Formula	Space group	System	Theory	Remark	ΔE_sub [eV]
GaPt2Ca2	#2	Al substituting for Ga, 1 out of 6	hybrid DFT (HSE06)	-	-0.20
chalcopyrite copper aluminum ditelluride	-	Mo substituting for Cu, 1 out of 8	DFT (r2SCAN)	doubtful: a missing or small moment may come from starting with too little spin, or none	3.77
lanthanum platinum borocarbide	#139	Ge substituting for C, 1 out of 5	r2SCAN+SOC	doubtful: it includes the strain energy of another functional's geometry	2.61
SnPd5P	#123	Sb substituting for Sn, 1 out of 4	hybrid DFT (HSE06)	-	0.59